[HSE06 on r2SCAN geometries] amorphous 2:2:1 indium-gallium-zinc oxide, In atom (bonded to 6 O at 2.13 to 2.51 Å), defect-free quenched configuration #8 (remark: such values missed their lab check, which had only other elements; a learned potential made the glass): ¹¹⁵In nuclear quadrupole coupling constant (C_Q) = -146 MHz
[ωB97M-V//r2SCAN+rVV10] hydroxylated monoclinic HfO₂(-111) surface with terminal and bridging OH densities of 2.3 and 2.3 nm⁻², respectively, reaction O-Hf(OMe)3* + H2O → O-Hf(OH)(OMe)2* + MeOH (co-reactant's ligand exchange; following O-H* + Hf(OMe)4 → O-Hf(OMe)3* + MeOH; the grafted Hf is bonded to two O of the surface), in-plane supercell area 1.31 nm² (remark: r2SCAN+rVV10 missed its lab check on barriers; the barrier may be largely the molecule's release from another site): surface reaction barrier from the adsorbed reactant, E_act = 1.17 eV, transition-state energy relative to the separated reactants = -0.16 eV, E_a,rev (from adsorbed products) = 0.40 eV, max(E_j − E_i) over all states i and later states j of the reaction path, including the desorbed state = 1.45 eV